When SrCeO3 (strontium cerate) [P3m1] (+2.4% equibiaxial strain in (0001)) is calculated with PBE+D3, the elastic strain energy is 11.46 meV atom⁻¹ and the direction-averaged in-plane stress σip (positive for tension) is 4.875 GPa.